First-principles data

crystal & space group & case & method & ¹⁷O quadrupole coupling constant [MHz] & Voronoi spin population of the atom [electrons] \\
\hline
monoclinic hafnium oxide & P2$_{1}$/c & substitutional sulfur on the oxygen site, charge -1, spin 1/2, on the O site with 3 Hf at a mean 2.08 Å, about C1 symmetry, nucleus: O with 4 Hf at 2.13 to 2.27 Å, 2.14 Å from the atom with the most spin & r2SCAN on HSE06 geometries & -0.28 & 0.071 \\
alpha-quartz SiO2 & P3221 & interstitial C, charge -1, spin 1/2, about C1 symmetry, nucleus: O with 2 Si at 1.61 to 1.63 Å, 2.87 Å from the atom with the most spin, the higher in isotropic coupling's size of 2 such & r2SCAN on HSE06 geometries & -4.79 & 0.021 \\